Simulation summary

r2SCAN on r2SCAN+rVV10 geometries predicts that reacted BuPO3H2 (split into C4H10O2P (on W) and OH (on W)) on pristine W(110) (adsorbed at a surface density of 0.67 × 10¹⁴ per cm²) (remark: other products may be lower) has an electron work function (EWF) with adsorbate of 4.05 eV. rev-vdW-DF2 gives an ordered monolayer of the phosphonic acid C6H7O3P (R-PO(OH)2 → RPO3H* + ½ H2, R = phenyl) on bare TiC(100) (4.29 molecules per nm², 2 per cell) (remark: this kind of calculation missed its lab check; such changes were mostly too negative) a work function shift relative to the uncoated surface of -0.52 eV. r2SCAN ΔSCF on r2SCAN+rVV10 geometries predicts that a surface N atom (bonded to 3 Si, and to B of the adsorbate; 0.4 Å above the adsorbate-free surface's top heavy atom) beside intact adsorbed BCl3 on β-Si3N4 (10-10) surface without adsorbates (adsorbed at a surface density of 0.76 × 10¹⁴ per cm²) (remark: its lab check passed, but had no case like this; at best metastable, as a reacted form is lower; a bond of the surface opens) has an E_B(N 1s) (adsorbate-free surface E_vac = 0, calibrated to one experimental line) of 405.53 eV, a N 1s CLS relative to the substrate component of 2.02 eV, an initial-state contribution to the substrate-referenced nitrogen 1s binding-energy shift of 2.03 eV and a final-state relaxation term in BE(N 1s) − BE(substrate N 1s) of -0.01 eV. HSE06 on r2SCAN geometries gives Cd-site-doped CdTe (F-43m) with 9.0×10²⁰ Na atoms per cm³ (6.25% of that sublattice) (periodic doping, neutral charge state, lattice vectors held at pristine r2SCAN+rVV10 values, SOC off) (remark: not checked against measurements) a penetration of the Fermi level into the valence band of the impurity-free host with as many holes in a uniform negative background of 0.209 eV. rev-vdW-DF2 predicts that the band of the skeletal bend at CH bonded to two C and two Mo (mixed with the Mo-C stretch of CH bonded to two C and Mo; the lower in wavenumber of 2 such; 2 modes per cell) at the reacting site after the step aniline → NHPh* + H* (aniline dissociates at a bond to H) on bare Mo(110) surface (1.1 nm² per periodic cell) (remark: not checked against measurements; the product may have lower forms) has a surface-normal component of the infrared intensity per cell of 0.0 km/mol. HSE06+D3(BJ) predicts that an O vacancy with added H near the interface of amorphous Al2O3 on SnO(001) (2.7 Å from interface 1 on the SnO side) (remark: one site in one model; shallow levels aren't counted; the passivant doesn't stay bonded at the defect; includes a wider rearrangement of the stack; its depth differs with its charge) has a defect charge q stable over the whole SnO bandgap of 3 e. r2SCAN meta-GGA gives an yttrium-on-silicon substitution (YSi) in tetragonal Si2W (I4/mmm) (remark: not checked against measurements; may not be converged with the cell's size) a dissolution energy of Y with elemental bulk Y and Si as reference states of 3.57 eV. r2SCAN ΔSCF gives a boron-on-magnesium substitution adjacent to a vacant oxygen site (BMg–VO) in MgO (charge +3, atom: Mg with 5 O at 1.96 to 2.18 Å, 2.3 Å from the defect) (remark: such values missed their lab check, which had only other elements; the frozen core may make Mg's shifts 10 to 20% too large) a Mg 2p core-level binding energy shift from the defect-free crystal of 1.67 eV, an initial-state term of ΔE_B(Mg 2p) (defective minus perfect crystal) of 1.67 eV and a ΔE_B(Mg 2p) due to final-state effects (vs. the pristine host) of 0.00 eV. r2SCAN meta-GGA predicts that a regular As-As bond with added NH near the interface of Al2O3 on As-terminated GaAs(001) (1.0 Å into the GaAs from interface 1, the upper As-terminated (001) face of GaAs against Al2O3) (remark: one site in one model; the passivant doesn't stay bonded at the defect; this method missed its lab check) has a N–H bond length in charge state -2 of 1.016 Å, a harmonic N-H stretch wavenumber, charge state -2 of 3470 1/cm, a N-H stretch wavenumber with anharmonic correction, charge -2 of 3307 1/cm, a harmonic ω(N-D) at charge state -2 of 2535 1/cm and a N-D local vibrational mode (LVM) frequency with anharmonic correction, charge state -2 of 2448 1/cm. LAK on r2SCAN geometries predicts that an O atom (bonded to 2 In and 2 Ga; 2.91 Å from the defect) at an O vacancy (charge +2; the missing O was bonded to 3 Ga; nearest metals Ga at 2.2 Å, Ga at 2.6 Å, Ga at 2.6 Å, Ga at 3.1 Å and Ga at 3.2 Å) in a-InGaO (In:Ga = 1:2) (remark: such values missed their lab check; a learned potential made the glass; includes a lasting rearrangement of the glass) has a ¹⁷O quadrupolar coupling constant C_Q of -1.42 MHz. r2SCAN meta-GGA predicts that Ni3Sn4 (C2/m) (Ni3Sn4-type structure, axes b < c < a, β = 105°, in tension along [100], other stresses relaxed) has a transverse strain perpendicular to the loading direction and to [010] at 13.1% tensile strain of -0.2 %, a transverse strain perpendicular to the loading direction and to [010] at 13.8% tensile strain of 0.2 %, a transverse strain perpendicular to the loading direction and to [010] at 14.1% tensile strain of 0.9 %, a transverse strain perpendicular to the loading direction and to [010] at 14.4% tensile strain of 4.3 % and a transverse strain perpendicular to the loading direction and to [010] at 15% tensile strain of 5.2 %. HISS predicts that a vacancy of O in theta-Al2O3 (C2/m) (on the O site with 3 Al neighbours at a mean 1.83 Å, net spin 0 μB at charge +2 and 1 μB at charge +1) (remark: one charge is never the lowest (negative U); one vibration describes it poorly; such barriers missed their lab check, and real ones can be far lower) has a ΔE_b for electron capture, q = +2 (classical, from potential energy curves along the configuration coordinate) of 0.61 eV, a Marcus-theory energy barrier to electron capture, initial charge +2 of 0.10 eV, a classical activation energy for hole capture at charge +1, from the CC diagram of 0.70 eV and a Marcus hole-capture barrier, q = +1 of 0.35 eV. HSE06 on r2SCAN geometries gives an O atom (bonded to 1 In, 1 Ga and 1 Zn; 3.90 Å from the defect) at an O vacancy holding two H (charge +2; as one H on metal and a hydroxyl; the missing O was bonded to 2 In and 2 Zn; nearest metals In at 2.1 Å, In at 2.1 Å, Zn at 2.2 Å, Zn at 2.5 Å and Ga at 3.4 Å) in a-InGaZnO4 obtained at a quenching rate of 3 K ps⁻¹ (remark: such values missed their lab check; a learned potential made the glass) a ¹⁷O quadrupolar coupling constant C_Q of -3.14 MHz. HSE06 on r2SCAN geometries gives an O atom (neighbours Ga at 1.83 Å (which has 4 O), In at 2.10 Å (6 O), In at 2.13 Å (6 O); 2.52 Å from the defect) at interstitial H (charge -1; as H on metal; nearest metals Ga at 1.7 Å, Zn at 1.7 Å, Ga at 2.4 Å, In at 2.9 Å and In at 2.9 Å) in non-crystalline In–Ga–Zn oxide with [In]:[Ga]:[Zn] = 3:2:1 (remark: such values missed their lab check; a learned potential made the glass; usually not the lowest form at this charge) a ¹⁷O quadrupolar coupling constant C_Q of 5.08 MHz and an asymmetry η_Q of the quadrupole coupling tensor of 0.73. ωB97X-D3(BJ) predicts that the product complex of the gas-phase reaction Ru(cyclo[CHCHCHCHN])(EtCp) + Si(CH3)(OSiH3)3 → Ru(cyclo[CHCHCHCHN])(CH3) + Si(OSiH3)3(cyclo[C(CH2CH3)CHCHCHCH]) (singlet; second reactant: a molecular model of a methyl; surface modeled: a low-k organosilicate) has a S_rel (298 K, 1 bar, separated reactants as zero) of -227.0 J/(mol K), a r_Ru–Si (extra reactant–reactant bond) of 2.35 Å, a Mayer bond order of the additional Ru–Si bond between the two reactants of 0.74, a r_Ru–H (extra reactant–reactant bond) of 1.58 Å, a Mayer bond order of the additional Ru–H bond between the two reactants of 0.59 and a net charge of the first reactant fragment from Hirshfeld population analysis of 0.26 e. HSE06 hybrid DFT gives an O vacancy near the interface of Hf0.5Zr0.5O2/SiO2 on Si(001) (3.6 Å into the amorphous Hf0.5Zr0.5O2 from interface 2, the first interface of SiO2 with Hf0.5Zr0.5O2, at a site bonded to 1 Hf + 3 Zr) (remark: one site in one model; this method missed its lab check) an isotropic part of the 91Zr hyperfine tensor at the atom with the largest spin, charge state +1 of -92.0 MHz. ωB97X-D3(BJ) predicts that the transition state of the gas-phase silylation Mo((CH3)3CN)2Cl2 + SiH4 → Mo((CH3)3CN)2(SiH3)Cl + HCl (via the spin-singlet route) has an interatomic distance R(Mo-Cl) of the cleaving bond of 2.63 Å, a bond order (Mayer) of the Mo–Cl bond undergoing cleavage of 0.48, an interatomic distance R(H-Si) of the cleaving bond of 1.93 Å, a bond order (Mayer) of the H–Si bond undergoing cleavage of 0.20, a distance between the Mo and Si atoms of the bond being made of 2.63 Å and a Mayer bond order (MBO) of the Mo–Si bond being formed of 0.75. r2SCAN on HSE06 geometries gives a boron-on-silicon substitution adjacent to a germanium-on-silicon substitution (BSi–GeSi) in 4H-CSi (P6_3mc) (4H polytype, charge 0, spin 1/2, on the hexagonal site of Si and the hexagonal site of Si, about C1 symmetry, nucleus: B with 3 C at 1.64 to 1.67 Å, part of the defect, 2.42 Å from the atom with the most spin) (remark: in a test radical the isotropic part was over 25% off the all-electron value) an isotropic component of the boron-11 hyperfine interaction of -5.56 MHz and a b(¹¹B) (A∥ = a + 2b) of 1.48 MHz. RPBE at r2SCAN's lattice gives a zirconium-on-lanthanum substitution adjacent to interstitial hydrogen (Zr_{La}–H_{i}) in A-type La2O3 (charge 0, C1 but nearly Cs symmetry, local vibrational mode: the 2nd highest of 5) (remark: the structure may be metastable in r2SCAN) a harmonic vibrational frequency (70-site supercell, single k-point) of 911 1/cm. r2SCAN meta-GGA predicts that an O atom (bonded to 3 Ga; 3.16 Å from the defect) at an O vacancy holding two H (charge 0; as two H on metals; the missing O was bonded to 3 Ga; nearest metals Ga at 1.6 Å, Ga at 2.0 Å, Ga at 2.1 Å, Ga at 3.0 Å and Ga at 3.6 Å) in a-Ga2O3 (remark: such values missed their lab check; a learned potential made the glass) has a ¹⁷O quadrupolar coupling constant C_Q of 5.53 MHz and an asymmetry η_Q of the quadrupole coupling tensor of 0.29. r2SCAN meta-GGA gives an H on metal at an O vacancy holding one H (charge +1) in non-crystalline In–Ga–Zn oxide with [In]:[Ga]:[Zn] = 3:1:2 (remark: such values missed their lab check, which had only other elements; a learned potential made the glass; some sites aren't minima in HSE06; some sites include a lasting rearrangement of the glass) a mean abs(C_Q) for ²H over 21 sites of 0.049 MHz, a minimum magnitude of the ²H quadrupolar coupling constant C_Q over 21 sites of 0.030 MHz, an upper end of the range of ²H C_Q magnitudes at 21 sites of 0.073 MHz and a site-to-site variation in the absolute ²H quadrupole coupling constant C_Q (1σ, 21 sites) of 0.012 MHz. HSE06 on r2SCAN+rVV10 geometries gives a bilayer of GaSe-type GaInS2 (S-In-Ga-S from the bottom) on SnSe2 in AbC AbbA stacking (bottom-up stacking notation, uppercase anions, strained into a commensurate 1×1 cell) (remark: not checked against measurements) a computed band gap of 1.40 eV. r2SCAN meta-GGA gives an In atom (bonded to 6 O; 3.22 Å from the defect) at an O vacancy holding two H (charge +2; as one H on metal and a hydroxyl; the missing O was bonded to 3 In and 1 Zn; nearest metals In at 2.1 Å, In at 2.3 Å, Zn at 2.3 Å, In at 2.6 Å and Ga at 3.3 Å) in non-crystalline In–Ga–Zn oxide with [In]:[Ga]:[Zn] = 4:1:1 (remark: not checked against measurements; a learned potential made the glass; without the cell's charged background, about 0.2 eV higher per unit of positive charge; with the core hole its sign may differ) an In 1s XPS binding energy shift (initial-state approximation) referenced to the mean of all In sites in the defect-free film of 0.33 eV and an initial-state In 1s core-level binding energy shift relative to the same atom in the defect-free structure of 0.11 eV. HSE06 hybrid DFT predicts that an aluminum-on-boron substitution adjacent to a vacant nitrogen site (AlB–VN) in h-BN (P6_3/mmc) (at the measured lattice, charge 0, spin 1/2, about C2 symmetry, nucleus: B with 3 N at 1.44 Å, 2.47 Å from the atom with the most spin, mean of 2 alike) (remark: in a test radical the isotropic part was over 25% off the all-electron value) has an isotropic component of the boron-11 hyperfine interaction of 14.2 MHz and a b(¹¹B) (A∥ = a + 2b) of 1.72 MHz.